Crystal	Case	Theory	Remark	Transition-state energy relative to that on the clean surface, both referenced to the gas phase [eV]
the reaction RhF6* → RhF5* + F* on Rh(111) precovered with 9.9 H per nm²	1.01 nm² cell	RPBE//rev-vdW-DF2	it binds differently on the clean surface	0.18